{"formula": "H₃O⁺-assisted Si–O bond scission of Si(OH)F₂-OH by aqueous HF", "case": "3 extra explicit H2O, [preassociated etchant] = 1 M, associative mechanism", "xc": "LC-ωPBE-D3(BJ)/SMD//B3LYP-D4", "remark": "this method missed its lab check; the change with temperature is unreliable", "common logarithm of the transition-state theory (TST) rate per bond per second with 1 molar pre-associated etchant at 80 °C": 3.6}
{"formula": "a-In-Zn-O (cation ratio In:Zn = 1:1)", "case": "O atom (neighbours Zn at 2.03 Å (which has 4 O), In at 2.09 Å (5 O), In at 2.23 Å (6 O); 2.93 Å from the defect) at an O vacancy (charge +1; the missing O was bonded to 3 In; nearest metals In at 1.9 Å, In at 2.1 Å, In at 2.7 Å, Zn at 3.0 Å and Zn at 3.3 Å)", "xc": "HSE06 on r2SCAN geometries", "remark": "a learned potential made the glass; this form is never the stable one in HSE06", "s contribution to the local spin moment in the PAW sphere [electrons]": 0.004, "p-projected spin density integrated over the atomic PAW sphere [electrons]": 0.064}
{"formula": "reduced-density amorphous InGaZnO₄ (ρ = 5.24 g cm⁻³)", "case": "In atom (bonded to 5 O; 3.52 Å from the defect) at interstitial H (charge -1; as H on metal; nearest metals Ga at 1.6 Å, Zn at 1.7 Å, In at 3.3 Å, Ga at 3.4 Å and In at 3.4 Å)", "xc": "r2SCAN meta-GGA", "remark": "not checked against measurements; a learned potential made the glass; usually not the lowest form at this charge; without the cell's charged background, about 0.2 eV higher per unit of positive charge; with the core hole its sign may differ", "In 1s binding energy shift in the initial-state approximation, relative to the In mean in the pristine film [eV]": 0.13, "initial-state In 1s core-level binding energy shift relative to the same atom in the defect-free structure [eV]": -0.01}
{"formula": "the reaction SiH2I2* → SiHI2* + H* on Si-terminated CoSi2(111)", "xc": "rev-vdW-DF2", "remark": "not checked against measurements", "ΔE_r (each adsorbed species calculated separately) [eV]": -1.18}
{"formula": "zincblende Si₀.₅Ge₀.₅", "case": "B-vacancy pair (B_Si–V_Si), atomically ordered alloy, nearly Cs-symmetric defect with q = 0 and S = 1/2", "xc": "r2SCAN on HSE06 geometries", "sum of B atomic spin populations [electrons]": 0.01, "sum of Ge atomic spin populations [electrons]": 0.69, "sum of Si atomic spin populations [electrons]": 0.30}
{"formula": "clean rutile SnO₂(110) surface", "xc": "HSE06 ΔSCF on r2SCAN+rVV10 geometries", "remark": "its lab check passed, but had no case like this", "BE(O 1s) relative to E_vac for interior atoms ~6 Å beneath the surface (single-line experimental calibration) [eV]": 537.00}
{"formula": "Ru(0001): cyclo[C(CH₂CH₃)CH₂CH₂CHCHCH]* → cyclo[C(CH₂CH₃)CH₂CHCHCHCH]* + H*", "xc": "RPBE//rev-vdW-DF2", "remark": "not checked against measurements", "ΔE_r (each adsorbed species calculated separately) [eV]": -0.55}
{"formula": "(001) facet of SnF₄", "case": "reaction SnCl2* + F* + HCl(g) → SnCl3* + HF(g) at a top Sn atom (originally bonded to 6 F), 1.65 nm² slab cell", "xc": "rev-vdW-DF2//r2SCAN+rVV10", "remark": "not checked against measurements; a state may be metastable", "ΔE of ligand uptake [eV]": 0.35}
{"formula": "the aqueous cleavage of the Si-O bond of Si(OH)3-OAl(OH)3⁻ (a cluster model of a silicate of Al) by water", "case": "3 further explicit waters, in pure water, associative path", "xc": "r2SCAN-D4/SMD//B3LYP-D4", "remark": "this method missed its lab check; the change with temperature is unreliable; the metal has fewer neighbors than in many solids, so may react far more easily than its film; the metal may hold too few waters; forms with a further bridge, which can be much lower, were left out", "log10 of the reaction rate per bond in 1/s from the Eyring equation for pure water at 80 °C": -2.7, "log10 of the reaction rate per bond in 1/s from the Eyring equation for pure water at 160 °C": -1.6}
{"formula": "Si(100)-(2×1), with one H on each dimer atom versus methylated amorphous SiO2 (a model of SiOCH), with 2.8 Si-CH3 and 1.4 OH per nm²", "case": "initial uptake of tricarbonyl(2,3-dimethylbutadiene)ruthenium with no inhibitor, precursor partial pressure 10 Pa", "xc": "transition-state theory on optB88-vdW//r2SCAN+rVV10 (no better than guessing on published processes)", "remark": "r2SCAN+rVV10 missed its lab check on sticking probabilities; first steps on ideal surfaces, not a film's selectivity; one patch of a glass that a learned potential made; the limits are for a further step that takes 1 s or no time; the slab may have a lower form; this approach missed its lab check on selectivity; uptake on SiOCH may be too low", "lower limit on log10 of the uptake rate on H-terminated Si normalized to that on SiOCH at 250 °C": -3.3, "lower limit on log10 of the uptake rate on H-terminated Si normalized to that on SiOCH at 350 °C": -2.4, "upper limit at 250 °C of log10(uptake rate on H-terminated Si / uptake rate on SiOCH)": -1.5, "upper limit at 350 °C of log10(uptake rate on H-terminated Si / uptake rate on SiOCH)": 0.1}
{"formula": "bare Cu(111) surface", "case": "reaction MoCl5 → MoCl4* + Cl* at a full inhibitor layer of butanethiol (bound by BuSH → C4H9S* + ½ H2; 6.1 per nm²), less one molecule per cell,, in-plane cell area 1.48 nm²", "xc": "r2SCAN+rVV10", "remark": "includes a rearrangement of the surface; the inhibitors move aside, over an unknown barrier", "Bader partial charge on the reacting Cu atom in the transition-state structure [e]": 0.13, "Bader partial charge on the reacting Mo atom in the transition-state structure [e]": 1.74, "Bader partial charge on the reacting Cl atom in the transition-state structure [e]": -0.59}
{"formula": "the reaction MoO2(acac)* → MoO(acac)* + O* on Mo(321)", "case": "acac: acetylacetonate", "xc": "optB88-vdW//rev-vdW-DF2", "remark": "the same calculation in rev-vdW-DF2 missed its lab check", "activation barrier relative to the adsorbed reactant [eV]": 0.25}
{"formula": "gaseous SnCl2(NMe2)", "case": "name: dichloro(dimethylamido)tin", "xc": "ωB97M-V//ωB97X-D3(BJ)", "anion energy change on optimisation from the neutral molecule's geometry [eV]": -0.61}
{"formula": "Al-doped rutile TiO₂ with 1 Al replacing Ti and 1 interstitial H per 8 formula units", "case": "most energetically favorable configuration examined, (101) film epitaxially constrained to the IrO₂ lattice, symmetry P1, ideal rutile parent-cell axes", "xc": "PBEsol on r2SCAN+rVV10 geometries", "remark": "this method missed its lab check; for one orientation of the dopants", "ion-clamped dielectric constant in the a direction": 6.69, "ε_∞ (E ∥ b)": 6.40, "c-axis electronic dielectric constant": 7.54}
{"formula": "β-SiC", "case": "B replacing C (B_C), charge state -1, free-carrier scattering neglected, defect concentration 1 × 10²⁰ cm⁻³", "xc": "HSE06 (partly with r2SCAN force constants) + T-matrix and Boltzmann transport", "remark": "the same calculation in r2SCAN missed its lab check on dopants that give free carriers; the defect's scattering is probably a little low; the change in the bonds probably reaches beyond the atoms calculated", "k_L (T = 300 K, boundary scattering length 20 nm) [W m⁻¹ K⁻¹]": 37.5, "k_L (T = 300 K, boundary scattering length 100 nm) [W m⁻¹ K⁻¹]": 110, "k_L (T = 300 K, boundary scattering length 1000 nm) [W m⁻¹ K⁻¹]": 263}
{"formula": "SiBr₂Cl* → SiBrCl* + Br* on the Si-terminated TaSi₂(101̄2) surface", "xc": "RPBE//rev-vdW-DF2", "remark": "not checked against measurements", "ΔE_r (each adsorbed species calculated separately) [eV]": -0.33}